Calculated properties

| crystal | symmetry | case | functional | result |
|---|---|---|---|---|
| monoclinic Na6Ti2O7 | No. 13 | element: Na, temperature: 600, vacancies: 2 | PET-MAD, by classical dynamics | log10 of Na's tracer diffusion coefficient (or its upper limit) at 600 K with 2% of its sites empty, in dynamics under a universal potential -7.08 cm²/s; log10 of Na's ionic conductivity (or its upper limit) at 600 K with 2% of its sites empty, in dynamics under a universal potential -2.05 S/cm; activation energy of Na's diffusion with 2% of its sites empty, in dynamics under a universal potential 0.31 eV |
| monoclinic MoMn3B4 | No. 6 | - | r2SCAN | volume 9.1 Å³/atom |